Within transition-state theory on PBE0-D3(BJ), the gas-phase reaction RhHF2 → RhF + HF (remark: not checked against measurements; the saddle lies below the separated products; spin-orbit coupling is treated only roughly) is found to have a log10(k∞/s⁻¹) at 200 °C of 4.6, a log10(k∞/s⁻¹) at 300 °C of 6.2 and a log10(k∞/s⁻¹) at 400 °C of 7.2.

the gas-phase reaction Bi(OtBu)3 → Bi(OH)(OtBu)2 + Me2C=CH2 was studied in transition-state theory on r2SCAN-D4//PBE0-D3(BJ) (remark: not checked against measurements), where its log10(k∞/s⁻¹) at 200 °C equals -9.4, its log10(k∞/s⁻¹) at 300 °C equals -5.3 and its log10(k∞/s⁻¹) at 400 °C equals -2.4.

the gas-phase reaction InH2(vinyl) → InH + C2H4 was studied in transition-state theory on PBE0-D3(BJ) (remark: not checked against measurements), where its log10(k∞/s⁻¹) at 200 °C equals -10.3, its log10(k∞/s⁻¹) at 300 °C equals -6.2 and its log10(k∞/s⁻¹) at 400 °C equals -3.3.

the gas-phase reaction As(NiPr2)3 → As(NHiPr)(NiPr2)2 + propene was studied in transition-state theory on r2SCAN-D4//PBE0-D3(BJ) (remark: not checked against measurements), where its log10(k∞/s⁻¹) at 200 °C equals -14.0, its log10(k∞/s⁻¹) at 300 °C equals -9.2 and its log10(k∞/s⁻¹) at 400 °C equals -5.8.

the gas-phase reaction SeH(NEtMe) → Se + HNEtMe was studied in transition-state theory on ωB97M(2)//PBE0-D3(BJ) (remark: not checked against measurements; the products need a change of spin), where its log10(k∞/s⁻¹) at 200 °C equals -2.5, its log10(k∞/s⁻¹) at 300 °C equals 0.2 and its log10(k∞/s⁻¹) at 400 °C equals 2.1.

Within transition-state theory on PBE0-D3(BJ), the gas-phase reaction In(OiPr) → In(OH) + propene (remark: not checked against measurements) is found to have a log10(k∞/s⁻¹) at 200 °C of -14.7, a log10(k∞/s⁻¹) at 300 °C of -9.7 and a log10(k∞/s⁻¹) at 400 °C of -6.2.

the gas-phase reaction TiHCl3 → TiCl2 + HCl was studied in transition-state theory on r2SCAN-D4//PBE0-D3(BJ) (remark: not checked against measurements; the saddle lies below the separated products; the program warned about an electronic state; the products need a change of spin), where its log10(k∞/s⁻¹) at 200 °C equals -11.9, its log10(k∞/s⁻¹) at 300 °C equals -7.4 and its log10(k∞/s⁻¹) at 400 °C equals -4.2.

Within transition-state theory on CCSD(T)//PBE0-D3(BJ), the gas-phase reaction SiH3Ph → SiH2 + C6H6 (remark: not checked against measurements) is found to have a log10(k∞/s⁻¹) at 200 °C of -17.4, a log10(k∞/s⁻¹) at 300 °C of -11.9 and a log10(k∞/s⁻¹) at 400 °C of -8.1.